Calculated properties

LDA run on ilmenite-type MgSnO3, (11-20)-oriented surface, 10.6 Å slab finished: E_vac − E_CBM = 5.78 eV
LDA run on YScN2 (space group P4/mmm), (110)-oriented surface, 4.7 Å slab finished: E_vac − E_CBM = 2.88 eV
MS2 run on 1T-HfS2 (space group P-3m1), sheet, 5 layers finished: E_vac − E_CBM = 5.28 eV
PBEsol run on wolframite-type ScTaO4 (space group P2/c), (001) surface, 7.7 Å film finished: E_vac − E_CBM = 3.53 eV